Computed values

| Compound | Symmetry | Case | Functional | Remark | Result |
|---|---|---|---|---|---|
| Pt3NiCuAl7 | Amm2 | neutral Ni-on-Pt antisite (next to 7 Al and 1 Ni), 24-atom cell | optB88-vdW | - | N(E) within ~0.4 eV of E$_F$ 0.390 states/eV per atom |
| La2Ir4InGa3 | P-4m2 | - | BLYP | - | N(E) within ~0.4 eV of E$_F$ 0.522 states/eV per atom; arithmetic mean of the Voigt and Reuss shear moduli 20.22 GPa; Young's modulus (Voigt–Reuss–Hill average) 57.15 GPa; c$_{11}$ 150.2 GPa; c$_{12}$ 81.27 GPa; c$_{13}$ 92.84 GPa |
| Mo$_2$TiS$_6$ | Cm | - | GFN1-xTB (tight binding) | doubtful: it relaxed to a cell whose proportions differ from the given one's by over 8% | N(E) within ~0.4 eV of E$_F$ 0.508 states/eV per atom |
| PuH$_3$ | P6$_3$/mmc | Hf$_{Pu}$ defect, 1 out of 6 | BLYP | not the ground state | N(E) within ~0.4 eV of E$_F$ 0.902 states/eV per atom; spin polarisation near the Fermi level 91.61 %; net spin magnetisation per cell 25.35 μ_B; largest local spin magnetic moment μ$_{spin}$ 5.013 μ_B |
| In$_4$Au$_6$PdCu$_5$ | Fmmm | - | BLYP | doubtful | N(E) within ~0.4 eV of E$_F$ 0.336 states/eV per atom |
| GaRh$_6$Sc$_5$ | Immm | - | HSE06 | - | N(E) within ~0.4 eV of E$_F$ 0.211 states/eV per atom |
| PtSnSe$_4$ | P$\bar{3}$m1 | - | r2SCAN+D3(BJ) | - | N(E) within ~0.4 eV of E$_F$ 0.106 states/eV per atom |
| GaZnCu$_2$Y$_4$ | R$\bar{3}$m | neutral Ga$_{Y}$ defect (next to 4 Cu, 1 Ga and 3 Zn), supercell size: 32 atoms | r²SCAN | - | N(E) within ~0.4 eV of E$_F$ 0.664 states/eV per atom |
| Al$_{12}$WNb$_2$Ti | Cmm2 | neutral Nb$_{Al}$ defect (next to 8 Al, 3 Nb and 1 W), supercell size: 48 atoms | HSE12s | - | N(E) within ~0.4 eV of E$_F$ 0.194 states/eV per atom |
| InAu$_2$Hf$_2$ | P4$_2$/mnm | Pb$_{In}$ defect, 1 out of 8 | r²SCAN | - | N(E) within ~0.4 eV of E$_F$ 0.527 states/eV per atom |
| Fe6Co3Pt4Ni3 | Cmmm | Ag substituting for Co (next to 8 Fe and 4 Pt), 1 in 6 | r²SCAN | - | N(E) within ~0.4 eV of E$_F$ 0.562 states/eV per atom; spin polarisation near the Fermi level -57.11 %; net spin magnetisation per cell 53.97 μ_B; largest local spin magnetic moment μ$_{spin}$ 3.250 μ_B |
| TaAl2 | Pnma | Zr substituting for Ta, 1 in 8 | SG4 | - | N(E) within ~0.4 eV of E$_F$ 0.390 states/eV per atom |
| VB$_3$ | R$\bar{3}$m | neutral Va$_{B}$ defect (4-fold site), supercell size: 32 atoms | r²SCAN | - | N(E) within ~0.4 eV of E$_F$ 0.296 states/eV per atom |
| BaO$_2$F | R3m | - | r2SCAN+SOC | - | N(E) within ~0.4 eV of E$_F$ 0.836 states/eV per atom |
| Zn$_4$Ir$_2$Ca | I4/mmm | neutral v$_{Ir}$ defect, supercell size: 28 atoms | r²SCAN | - | N(E) within ~0.4 eV of E$_F$ 0.501 states/eV per atom |
| Al$_3$Ga$_8$ | C2/m | - | HSE06 | - | N(E) within ~0.4 eV of E$_F$ 0.326 states/eV per atom |
| Al$_2$Ru$_3$TaTi$_4$ | P4mm | neutral v$_{Al}$ defect (next to 4 Al, 2 Ru and 8 Ti), supercell size: 40 atoms | r²SCAN | - | N(E) within ~0.4 eV of E$_F$ 0.757 states/eV per atom |
| Bi$_5$GaBa$_2$ | I4mm | neutral v$_{Ba}$ defect, supercell size: 32 atoms | HSE12s | - | N(E) within ~0.4 eV of E$_F$ 0.456 states/eV per atom |
| Ga$_3$ZnAu$_4$La$_2$ | P$\bar{4}$m2 | - | HSE06 | - | N(E) within ~0.4 eV of E$_F$ 0.476 states/eV per atom |
| rock salt ScN | - | - | rMS-RPBEl | - | N(E) within ~0.4 eV of E$_F$ 0.023 states/eV per atom |
| Mo$_2$WNbC$_2$ | P2$_1$ | neutral H$_{i}$ defect, supercell size: 24 atoms | r²SCAN | - | N(E) within ~0.4 eV of E$_F$ 0.462 states/eV per atom |
| AlGaBa$_2$ | R3m | Cd$_{Ga}$ defect, 1 out of 7 | r²SCAN | - | N(E) within ~0.4 eV of E$_F$ 0.806 states/eV per atom |
| Al$_3$ZrHf$_{12}$ | P4/mmm | - | r2SCAN+SOC | - | N(E) within ~0.4 eV of E$_F$ 0.949 states/eV per atom |
| BiZnCoLa$_2$ | P4/mmm | neutral H$_{i}$ defect, supercell size: 30 atoms | r²SCAN | - | N(E) within ~0.4 eV of E$_F$ 0.345 states/eV per atom |